compound, symmetry, theory, remark, maximum zone-center phonon frequency (no LO-TO splitting) [cm^-1]
trigonal Al3NAsSb, P3m1, DFT (LDA), without LO-TO splitting, 671